Simulation summary

At the LAK on r²SCAN geometries level, an O atom (bonded to 2 In and 2 Zn at 2.00 to 2.33 Å) in a-InZnO (In:Zn = 1:1) (defect-free, melt-quenched sample 1) (remark: such values missed their lab check; a learned potential made the glass) shows a quadrupole coupling C_Q of ¹⁷O of 1.70 MHz. According to LAK on r²SCAN geometries, an O atom (bonded to 2 In, 1 Ga and 1 Zn; 2.88 Å from the defect) at interstitial H (charge -1; as a hydroxyl; nearest metals Zn at 2.3 Å, Zn at 2.3 Å, Ga at 2.5 Å, Ga at 2.8 Å and In at 3.0 Å) in a-InGaZnO (In:Ga:Zn = 1:1:2) (remark: such values missed their lab check; a learned potential made the glass; metals trap two of the electrons, and in HSE06 such forms are almost never as stable as charge +1) has a quadrupole coupling C_Q of ¹⁷O of 3.10 MHz. According to LAK on r²SCAN geometries, an O atom (bonded to 1 In, 1 Ga and 1 Zn; 3.45 Å from the defect) at an O vacancy (charge 0; the missing O was bonded to 2 In, 1 Ga and 1 Zn; nearest metals In at 1.8 Å, In at 1.9 Å, Ga at 2.2 Å, Zn at 2.5 Å and Ga at 3.6 Å) in a-InGaZnO (In:Ga:Zn = 1:3:2) (remark: such values missed their lab check; a learned potential made the glass) has a quadrupole coupling C_Q of ¹⁷O of 4.50 MHz. According to LAK on r²SCAN geometries, an O atom (bonded to 1 In, 1 Ga and 2 Zn; 3.22 Å from the defect) at an O vacancy (charge 0; the missing O was bonded to 1 In and 2 Zn; nearest metals Zn at 1.7 Å, Zn at 1.7 Å, In at 2.5 Å, Ga at 3.6 Å and Zn at 3.6 Å) in a-InGaZnO4 cooled at a rate of 270 × 10¹² K/s (remark: such values missed their lab check; a learned potential made the glass) has a quadrupole coupling C_Q of ¹⁷O of -3.45 MHz. According to r2SCAN, an O atom (bonded to 3 In and 1 Zn at 2.11 to 2.24 Å) in a-InGaZnO (In:Ga:Zn = 3:1:1) (defect-free, melt-quenched sample 4) (remark: such values missed their lab check; a learned potential made the glass) has a quadrupole coupling C_Q of ¹⁷O of -2.96 MHz and a field-gradient asymmetry η of 0.54. At the LAK on r²SCAN geometries level, an O atom (bonded to 4 In at 2.15 to 2.22 Å) in a-InGaZnO (In:Ga:Zn = 4:1:1) (defect-free, melt-quenched sample 1) (remark: such values missed their lab check; a learned potential made the glass) shows a quadrupole coupling C_Q of ¹⁷O of -1.78 MHz. According to r2SCAN, an O atom (of a hydroxyl; neighbours Zn at 1.98 Å (which has 4 O), In at 2.17 Å (5 O), In at 2.58 Å (5 O); H at 0.982 Å; 0.98 Å from the defect) at interstitial H (charge +1; as a hydroxyl; nearest metals Zn at 2.5 Å, In at 2.6 Å, In at 2.9 Å, In at 3.1 Å and Ga at 3.2 Å) in a-InGaZnO (In:Ga:Zn = 4:2:3) (remark: such values missed their lab check; a learned potential made the glass; the sign means little, as η is near 1) has a quadrupole coupling C_Q of ¹⁷O of 5.73 MHz and a field-gradient asymmetry η of 0.99. According to HSE06 on r²SCAN geometries, an O atom (bonded to 4 In; 3.94 Å from the defect) at an O vacancy (charge +2; the missing O was bonded to 3 In and 1 Zn; nearest metals In at 2.4 Å, Zn at 2.5 Å, In at 2.6 Å, In at 2.6 Å and In at 3.4 Å) in amorphous In-Ga-Zn oxide (In:Ga:Zn = 2:1:1) (remark: such values missed their lab check; a learned potential made the glass) has a quadrupole coupling C_Q of ¹⁷O of 2.22 MHz.